Computed values

TaPd₆Cu intermetallic in P4/mmm, #123 was studied in r2SCAN, where its interband part of Im ε(ω) at a photon energy of 0.5 eV equals 36, its interband part of Im ε(ω) at a photon energy of 0.75 eV equals 37, its interband part of Im ε(ω) at a photon energy of 1 eV equals 29, its interband part of Im ε(ω) at a photon energy of 1.25 eV equals 23, its interband part of Im ε(ω) at a photon energy of 1.5 eV equals 33 and its interband part of Im ε(ω) at a photon energy of 2 eV equals 35.